First-principles data

r2SCAN meta-GGA predicts that the (001) surface of MgIrSi (space group Pnma) has an E_surf of 1.49 J m-2.
r2SCAN+rVV10 predicts that monoclinic Ag2MgSnS4 (011) (space group Pc, monoclinic) has an E_surf of 0.46 J m-2.
r2SCAN meta-GGA predicts that the (110) surface of Ca2SnGe2 (space group P4/mbm) has an E_surf of 0.65 J m-2.
r2SCAN meta-GGA predicts that tetragonal LaAu4 (110) (space group I4/mmm, tetragonal) has an E_surf of 0.82 J m-2.
r2SCAN+rVV10 gives rhombohedral MnSn2Se4 (0001) (space group R-3m, rhombohedral) an E_surf of 0.18 J m-2.
r2SCAN+rVV10 gives orthorhombic Pd6Se (100) (space group Pnma, orthorhombic) an E_surf of 1.40 J m-2.
r2SCAN meta-GGA gives the (10-11) surface of rhombohedral CaYAlO4 (calcium yttrium aluminate) (space group R3m, rhombohedral) an E_surf of 0.80 J m-2.
r2SCAN meta-GGA gives the (101) surface of Hf8Sn7O28(CO4) (space group Fmmm) (remark: perhaps lowered by a distortion) an E_surf of 0.91 J m-2.
r2SCAN meta-GGA predicts that cubic MnPd7 (331) (space group Fm-3m, cubic) has an E_surf of 1.75 J m-2.
r2SCAN+rVV10 gives orthorhombic Cu2ZnSnSe2S2 (001) (space group Fmm2, orthorhombic) (remark: may be polar) an E_surf of 1.03 J m-2.
r2SCAN meta-GGA predicts that tetragonal Sr4Sb2Te (100) (space group I-42d, tetragonal) (remark: may be polar) has an E_surf of 0.74 J m-2.
r2SCAN meta-GGA predicts that orthorhombic ZrMnGe (101) (space group Pnma, orthorhombic) has an E_surf of 2.01 J m-2.
r2SCAN meta-GGA gives tetragonal BeCdGe2P4 (114) (space group I-42m, tetragonal) (remark: may be polar) an E_surf of 0.95 J m-2.
r2SCAN meta-GGA gives trigonal TiNbAlC (01-11) (space group P-3m1, trigonal) an E_surf of 2.35 J m-2.
r2SCAN+rVV10 gives the (010) surface of Na3GeTe3 (space group C2/c) an E_surf of 0.25 J m-2.
r2SCAN meta-GGA predicts that the (110) surface of LuPd3 (space group Pm-3m) has an E_surf of 1.74 J m-2.
r2SCAN+rVV10 predicts that cubic ordered Mg0.25Zn0.75Te (211) (space group P-43m, cubic) has an E_surf of 0.60 J m-2.
r2SCAN+rVV10 predicts that triclinic BiSb7F40 (001) (space group P-1, triclinic) has an E_surf of 0.14 J m-2.
r2SCAN meta-GGA predicts that the (111) surface of Nb36CrSi23 (space group Pmm2) has an E_surf of 2.38 J m-2.
r2SCAN+rVV10 predicts that the (102) surface of BaGaBi2 (space group I4/mmm) has an E_surf of 0.50 J m-2.
r2SCAN meta-GGA gives the (110) surface of SrGa2B2O7 (space group Cmcm) an E_surf of 1.00 J m-2.
r2SCAN meta-GGA gives monoclinic ordered PbZr0.4Ti0.6O3 (11-1) (space group Cm, monoclinic) an E_surf of 0.96 J m-2.
r2SCAN meta-GGA gives the (001) surface of Ti3N2 (space group Immm) an E_surf of 1.84 J m-2.
r2SCAN+U gives monoclinic NaBi2FeO6 (110) (space group P21, monoclinic) an E_surf of 0.74 J m-2.
r2SCAN+rVV10 predicts that the (110) surface of KAgSn3 (space group I4mm) has an E_surf of 0.60 J m-2.
r2SCAN meta-GGA gives orthorhombic YSc4Zr (100) (space group Amm2, orthorhombic) an E_surf of 1.26 J m-2.
r2SCAN meta-GGA gives tetragonal SrPd4Te2 (201) (space group P42/mnm, tetragonal) an E_surf of 0.75 J m-2.
r2SCAN meta-GGA gives orthorhombic ScHfAlSi2 (031) (space group Imm2, orthorhombic) an E_surf of 1.64 J m-2.
r2SCAN+rVV10 gives rhombohedral Li2BaMg2Ge2 (10-11) (space group R-3m, rhombohedral) an E_surf of 0.69 J m-2.
r2SCAN meta-GGA gives trigonal BiRu2O6 (10-12) (space group P-31m, trigonal) an E_surf of 0.90 J m-2.
r2SCAN meta-GGA predicts that the (10-13) surface of CaSn3O4 (space group P-62c) (remark: perhaps lowered by a distortion) has an E_surf of 0.41 J m-2.
r2SCAN meta-GGA gives the (101) surface of Ra3La4O9 (space group Cc) an E_surf of 0.73 J m-2.